First-principles data

* tin selenide, sheet, +1.5% biaxial strain in its plane: PBEsol ionization energy 4.39 eV
* TiSn3Se8, sheet: r²SCAN ionization energy 6.06 eV